formula	symmetry	case	theory	remark	result
LiAsVO4	Cmcm	-	PBE+U	-	calculated gap between filled and empty bands at the mesh's k-points, which can be wider than the band gap (0 if under 0.1 eV) 1.10 eV
ordered Ga0.5Al0.5As	Cm	ordered, space group Cm	PBEsol	doubtful: it includes the strain energy of another functional's geometry	energy of formation -0.4 eV per atom
ordered Si1.5Ge0.5C	Pmm2	biaxially strained by +0.8% in the (010) plane	PBEsol	-	density of states within about 0.4 eV of the Fermi level 0.143 states/eV per atom
ordered Hg0.5Zn0.5Se	P2	-	MACE-MPA-0 (machine-learned potential)	-	volume 24 Å³ per atom
Mg2SnGeO6	R3	+0.8% [1-100] uniaxial strain	PBEsol	-	volume 11 Å³ per atom
Pb2HfTiO6	P4/mmm	-	LDA	doubtful: it includes the strain energy of another functional's geometry	energy of formation -2.8 eV per atom
FeCo2Ni	P4/mmm	-2% uniaxial strain along [100]	PBE	-	density of states within about 0.2 eV of the Fermi level 0.907 states/eV per atom; spin polarisation near the Fermi level -47.35 %; largest spin moment on one atom 2.519 μB
TiSiC2	P3m1	-	GLLB-SC	-	mean electron mass 1.01 electron masses
Hf2ZrTiO8	P-42m	biaxially strained by -1.5% in the (001) plane	r²SCAN	-	mean electron mass 2.10 electron masses
TaVCN	P-6	constrained to the TaNbCN lattice	r²SCAN	-	mean distance to the nearest neighbour 2.075 Å; mean distance from the V site to its first shell of neighbours 2.138 Å
NbFe6Ge6	P6/mmm	nonmagnetic calculation	PBE	doubtful	density of states within about 0.4 eV of the Fermi level 1.458 states/eV per atom
Ni2Cu5	C2/m	biaxially strained by -2% in the (001) plane	PW91	-	density of states within about 0.2 eV of the Fermi level 0.586 states/eV per atom; energy relative to the unstrained cell 6.126 meV/atom; mean in-plane stress, positive in tension -4.619 GPa
CdBi2Se4	-	free-standing 2D crystal	revPBE+D3	-	mean in-plane Young's modulus of the sheet 85.54 N/m
ordered In0.5Ga0.5N	Cm	+0.5% [010] uniaxial strain	GFN1-xTB (tight binding)	-	energy relative to the unstrained cell 0.123 meV/atom; uniaxial stress, positive in tension 0.533 GPa
ordered Sn0.5Ge0.25Si0.25	Pmm2	[001] axis strained by +1%, remaining dimensions unchanged	PBE	-	energy relative to the unstrained cell 0.663 meV/atom; uniaxial stress, positive in tension 0.789 GPa
InGa4As5	R3m	-	MACE-MPA-0 (machine-learned potential)	-	bulk modulus 58 GPa
ordered IrGe0.4Si0.6	P4/mmm	-	SevenNet-0 (machine-learned potential)	-	lowest optical phonon at the zone centre (negative if imaginary) -78.17 cm⁻¹
ScTe3	-	free-standing 2D crystal	r²SCAN	-	density of states within about 0.2 eV of the Fermi level 0.292 states/eV per atom
CsCl-type nickel monoaluminide	-	-	PBE	without LO-TO splitting	top optical phonon 290 cm⁻¹
ZnPbO2	P4mm	-	LDA	-	bulk modulus 48 GPa
platinum ditelluride	-	free-standing 2D crystal, +2.25% uniaxial strain along the shortest lattice vector	PBE	-	hole mass (harmonic mean over directions) 0.504 m_e; energy relative to the unstrained cell 4.064 meV/atom; uniaxial stress, positive in tension 1.315 N/m
W4BSe	I-4m2	constrained to the W4BS lattice	r²SCAN+rVV10	-	density of states within about 0.2 eV of the Fermi level 0.731 states/eV per atom
iron thiophosphate	C2/m	biaxially strained by +2.4% in the (001) plane	rev-vdW-DF2	not the ground state	net moment 0.0 μB per atom
HfZrSn2S8	Pm	biaxially strained by -1% in the (001) plane	r²SCAN+D3(BJ)	-	hole mass (harmonic mean over directions) 0.609 m_e